Simulation summary

compound, space group, system, theory, remark, result, experiment
SnLa₂SrO₆, P2₁/c, P = 3 GPa, DFT (PBEsol), -, effective mass of electrons 0.52 m₀, -
Cr₃Mn₃O₈, R3̄m, -, vdW-DF-cx, not the ground state, net spin moment 1.64 μ_B/atom, -
Mo₂O₃S₃, C2/m, P = 5 GPa, DFT (PBEsol), -, longest center-to-vertex distance in the O coordination polyhedron 1.867 Å; dilatation ΔV/V -3.305 %, -
TiPbSr₂O₆, P4mm, -, HSE06 hybrid DFT, -, computed direct band gap 2.768 eV, -
TiSn3O8, Immm, -, rigid-ion Morse (force field), -, average volume per atom 11.6 Å3/atom, -
ordered Mg₀.₂₅Cd₀.₂₅Zn₀.₅S, P3m1, uniaxial strain ε = +3% along [0001], MACE-MPA-0 (machine-learned potential), -, average volume per atom 22.7 Å3/atom, -
CrZrN₂, P4/mmm, "biaxial ε∥ = +2.25%, (001) plane", DFT (PBE), -, net spin moment 0.76 μ_B/atom, -
ordered Mg₀.₅Zn₀.₅SiO₃, Pmc2₁, -, SevenNet-l3i5+D3(BJ) (machine-learned potential), without LO-TO splitting, ω_max(Γ) 796 cm-1, -
AlFe₂Mo, Fm3̄m, -, PET-OMat-S (machine-learned potential), not the ground state; without LO-TO splitting, ω_max(Γ) 338 cm-1, -
WSe₂, P6₃/mmc, same cell size and shape as WS₂, PBE+D3(BJ), -, effective mass of electrons 0.32 m₀, -
GaAlP2, P-4m2, -, r2SCAN meta-GGA, -, average volume per atom 20.4 Å3/atom, -
wurtzite BeO, P6₃mc, "biaxially strained by +2.4% in the (101̄0) plane, cell otherwise fixed", DFT (PBEsol), without LO-TO splitting, ω_max(Γ) 840 cm-1, "unstrained BeO (bromellite, P63mc): highest zone-centre phonon = 1097 cm⁻¹ (Raman)"
ordered Hf₀.₅Zr₀.₅C, R3̄m, -, DFT (PBEsol), -, lattice parameter a 3.280 Å; unit-cell edge length c 16.07 Å; ρ 9.776 g cm⁻³; average nearest-neighbor distance 2.313 Å; shortest Hf–neighbor distance in the first coordination shell 2.308 Å; longest center-to-vertex distance in the Hf coordination polyhedron 2.308 Å, -
ordered GaP₀.₂₅As₀.₂₅Sb₀.₅, Pm, uniaxial strain ε = -1.2% along [100], DFT (PBEsol), -, average volume per atom 24.9 Å3/atom, -
Sn5C4Ge, R3m, -, rVV10, -, ΔHf 0.76 eV/atom, -
3C-SiC, F-43m, -, DFT (PBEsol), -, total energy with respect to the R3m structure 0.89 meV atom⁻¹, -
TaGeC₂, P3m1, "P3m1 ordered phase, 12% dissimilar pairs", r2SCAN meta-GGA, -, D(E) averaged from about 0.4 eV below to about 0.4 eV above EF 0.202 states/eV per atom; ΔE relative to the P63mc configuration -146.5 meV atom⁻¹, -
Sc3Ge2Cl, P-3m1, -, rSCAN, -, computed energy band gap 0.00 eV, -
MgCd₂S₃, P3m1, "biaxial ε∥ = +3.6%, (0001) plane", DFT (PBEsol), -, out-of-plane strain normal to (0001) -3.139 %, -
ordered Mg₀.₂₅Zn₀.₇₅S, Pmm2, -, DFT-LDA, -, average volume per atom 19.8 Å3/atom, -
ZrSi₃O₈, Fmm2, "biaxial ε∥ = -1.5%, (100) plane", DFT (PBEsol), -, effective mass of electrons 0.69 m₀, -
Fe₃Pd, Fm3̄m, -, DFT (PBEsol), -, wavenumber of the lowest-lying optical phonon at the Brillouin zone centre (negative if imaginary) 204.8 cm-1, -
SrMgO₄, I422, -, PBEsol+D3, -, average volume per atom 11.5 Å3/atom, -
ordered WSe₁.₂₅Te₀.₇₅, P3m1, uniaxial strain ε = -2.25% along [11̄00], PBE+D3(BJ), doubtful: the gap is so narrow that the bands may be inverted, harmonic mean of the directional hole effective masses 1.353 m₀, -
ordered W₀.₅Mo₀.₅SeTe, P3m1, uniaxial strain ε = +1.6% along [11̄00], HSE06@PBE, -, computed energy band gap 0.59 eV, -
InZr₂C MAX phase, P6₃/mmc, "-3% [0001] uniaxial strain, lateral dimensions fixed", r2SCAN meta-GGA, -, average nearest-neighbor distance 2.497 Å; shortest In–neighbor distance in the first coordination shell 3.107 Å; longest center-to-vertex distance in the In coordination polyhedron 3.361 Å, -
NbScSr₂O₆, P4/mmm, -, DFT (PBE), -, average volume per atom 13.7 Å3/atom, -
CuPt-ordered Ga₀.₅Al₀.₅As, R3m, -, PET-OMAD-S+D3(BJ) (machine-learned potential), -, bulk elastic modulus 71 GPa, -
WVS3Se, P3m1, -, PBE+D3(BJ), -, net spin moment 0.12 μ_B/atom, -
Ni3Ag3Sn2, Pmm2, -0.5% biaxial strain in the (010) plane, DFT (PBEsol), -, average volume per atom 15.2 Å3/atom, -
TaW, R-3m, -, r2SCAN meta-GGA, -, D(E) averaged from about 0.2 eV below to about 0.2 eV above EF 0.985 states/eV per atom; average Fermi velocity 5.317 10⁵ m/s, -
ordered MoS₀.₅Se₁.₅, P3m1, -, GW (G0W0 from PBE), -, computed direct band gap 1.595 eV, -